Within r2SCAN+rVV10, the etch step (*N)2SiF2 + HF(g) + NH3(g) → (*N)SiF3 + *NH + NH3(g) (HF breaking the Si-N back bond, with NH3 as the proton's relay; once the site has reacted with 1 HF) on amorphous Si3N4 with 4.3 NH2 and 4.3 NH per nm² (at the Si that starts bonded to F at 1.59, F at 1.61, N at 1.73 and N at 1.75 Å, whose 1.75 Å bond breaks, 1.16 nm² cell) (remark: one patch of a glass that a learned potential made; one site of one small amorphous model; the surface is metastable, as it has a lower form) is found to have a computed electronic gap of the starting thin slab model, counting surface states of 4.02 eV.

An O atom (bonded to 2 In and 2 Ga; 2.77 Å from the defect) at an O vacancy holding one H (charge -1; as H on metal; the missing O was bonded to 3 In and 1 Zn; nearest metals Ga at 1.7 Å, In at 1.7 Å, In at 2.5 Å, In at 2.9 Å and Zn at 3.2 Å) in amorphous In-Ga-Zn oxide (In:Ga:Zn = 4:1:1) was studied in r²SCAN (remark: such values missed their lab check; a learned potential made the glass; metals trap two of the electrons, and in HSE06 such forms are almost never as stable as charge +1), where its oxygen-17 quadrupolar coupling C_Q equals 2.78 MHz and its EFG tensor asymmetry equals 0.55.

Within DD-RSH-CAM, interstitial Mg in γ-InSe [R3m] (remark: a lower state may be missing; this method missed its lab check) is found to have a double donor level (2+/1+) above Ev of 1.37 eV and a double donor level (2+/1+) below Ec of 0.08 eV.

Within ωB97X-D3(BJ), gaseous SnH2(CO)⁻ (doublet, anion of: carbonyldihydridotin) is found to have a centre-to-ligand Sn–H distance of 1.781 Å, a tin–carbon distance of 2.404 Å, a smallest carbon–tin–hydrogen angle of 90 °, a largest C–Sn–H bond angle of 92 ° and a ∠H–Sn–H of 93 °.